First-principles data

Formula  Symmetry  Case  Functional  Remark  Result
TaPt6Pb  P4/mmm  -  HSE06  -  average DOS within approximately ±0.2 eV of the Fermi level 0.395 states/eV per atom
La6In2N  Fm-3m  -  PBEsol  -  average DOS within approximately ±0.2 eV of the Fermi level 0.931 states/eV per atom; Voigt–Reuss–Hill shear modulus 27.36 GPa; Young's modulus E in the Hill approximation 67.58 GPa; C11 77.80 GPa; C12 24.89 GPa; C44 27.98 GPa
Mo2NiCuAl4  Amm2  -  PET-OMat-S (machine-learned potential)  doubtful: the cell is unstable against strain in DFT  B0 151 GPa
monoclinic SrBiO3  -  +2.25% shear strain between [100] and [010]  B3LYP  -  calculated energy gap 1.8 eV
WSI4  P-1  -  LDA  -  calculated energy gap 0.4 eV
LaTi2BiO6  I4mm  -  r2SCAN  doubtful: two programs disagree under PBEsol  average DOS within approximately ±0.2 eV of the Fermi level 0.341 states/eV per atom
Y2Zr2S7  C2/m  -  r2SCAN  doubtful  electron effective mass 1.20 m₀
Ta2MnPd9  I4/mmm  -  r2SCAN+rVV10  not the ground state  average DOS within approximately ±0.4 eV of the Fermi level 0.487 states/eV per atom; spin polarisation near the Fermi level 6.81 %; max. atomic spin moment ms 4.423 μB